Computed values

formula; symmetry; system; functional; remark; result
Cr3Si4; #139; Al atom occupying a Si lattice site (Al_Si) (next to 6 Cr and 4 Si), on 1 of 20 sublattice sites; DFT (PBEsol); -; DOS near EF (about ±0.4 eV) 0.377 states/eV per atom
Sc2HfTaC4; #10; neutral Sc on the Hf site (Sc_Hf), simulation box of 32 atoms; r2SCAN meta-GGA; -; DOS near EF (about ±0.4 eV) 0.357 states/eV per atom
CaRh6Ge3Sb; #187; -; r²SCAN+D3(BJ)-ATM+SOC; -; DOS near EF (about ±0.4 eV) 0.380 states/eV per atom
Ge3Si2C; #119; neutral vacancy on the Ge sublattice (V_Ge) (next to 4 Si), simulation box of 54 atoms; rMS-RPBEl; -; DOS near EF (about ±0.4 eV) 0.101 states/eV per atom
Y2NiPdAs2; #26; -; LAK; -; DOS near EF (about ±0.4 eV) 0.355 states/eV per atom
V2CrPd; #40; -; DFT (PBEsol); -; "DOS near EF (about ±0.4 eV) 1.275 states/eV per atom; spin polarisation in the vicinity of the Fermi level -6.04 %; modulus of rigidity (Hill average) 86.34 GPa; Hill Young's modulus EH 225.5 GPa; maximum zone-centre vibrational frequency of the computational cell 284.4 cm⁻¹; largest on-site spin moment 1.166 μ_B"
Ca3Ga2Ge2; #71; -; HSE06 hybrid DFT; -; DOS near EF (about ±0.4 eV) 0.217 states/eV per atom
cubic perovskite BaFeO3; -; Sb atom occupying a Fe lattice site (Sb_Fe), on 1 of 7 sublattice sites; HSE06 hybrid DFT; -; "DOS near EF (about ±0.4 eV) 0.083 states/eV per atom; spin polarisation in the vicinity of the Fermi level 99.80 %; cell spin magnetic moment 25 μ_B; largest on-site spin moment 3.696 μ_B"
YCu2Zn3; #191; -; HSE06 hybrid DFT; -; DOS near EF (about ±0.4 eV) 0.394 states/eV per atom
Hf4TaSe5Te5; #156; neutral vacancy on the Te sublattice (V_Te) (site 3 of 5), simulation box of 45 atoms; r²SCAN+D3(BJ); doubtful: the cells may differ in a second way, such as a distortion that only some of them made, so their differences needn't come from the stated change; DOS near EF (about ±0.4 eV) 0.316 states/eV per atom
Nb2W2CN3; #156; Bi atom occupying a W lattice site (Bi_W) (site 1 of 4), 25% Bi-doped; r2SCAN meta-GGA; -; DOS near EF (about ±0.4 eV) 0.268 states/eV per atom
PdNi4AlP; #123; Pt atom occupying a Pd lattice site (Pt_Pd), on 1 of 4 sublattice sites; HSE06 hybrid DFT; -; DOS near EF (about ±0.4 eV) 0.141 states/eV per atom